DFT results

- TiN(111), with a full layer of F in the places of the next N versus amorphous SiO2 with 4.1 OH per nm², initial uptake of tricarbonyl(trimethylenemethane)ruthenium with no inhibitor, precursor at 10 Pa: transition-state theory on r2SCAN+rVV10 (no better than guessing on published processes) (remark: this method missed its lab check on sticking probabilities; first steps on ideal surfaces, not a film's selectivity; one patch of a glass that a learned potential made; the reference surface relaxed to a lower form; the slab has a lower form; this approach missed its lab check on selectivity; uptake on F-covered TiN may be too high) log10 of the uptake rate on F-covered TiN over that on SiO2 (150 °C) -14.0